PBEsol predicts that CaPt2ZnGe [#129] has a density of states within about 0.2 eV of the Fermi level of 0.492 states/eV per atom.
PBEsol+D3(BJ) predicts that C5N4 [#161] (at a pressure of 1 GPa) has a volume of 12.5 Å³/atom.